{"compound": "clean (010) face of orthorhombic NiSi (Pnma, shortest axis b)", "system": "surface Ni atom (bonded to 4 Si, and to C of the adsorbate; level with the adsorbate-free surface's top heavy atom) beside reacted EtCOOH (split into C3H5O (on Ni and Si) and OH (on Si)), adsorbed at an areal density of 0.89/nm²", "method": "r2SCAN ΔSCF on r2SCAN+rVV10 geometries", "remark": "its lab check passed, but had no case like this; the thin slab distorts; the surface is metastable, as it has a lower form; its calibration, in a metal, may not carry over; other products may be lower", "binding energy E_b of the nickel 2p3/2 level with respect to the Fermi energy after calibration to one experimental line [eV]": 852.99}